compound  symmetry  case  theory  remark  E_vac − EF [eV]
hexagonal Zr2NiZn3  No. 194  (10-10) face, 8.8 Å film  PBEsol  -  3.8
tetragonal SrNbO3  No. 140  (100) face, 8.5 Å film  PBEsol  -  2.8
hexagonal SrPtIn  No. 189  (10-10) face, 6.6 Å film  SOGGA  -  2.7
CrFe5Ni6  C2/m  (100) surface, 6.1 Å film  WC  doubtful  4.9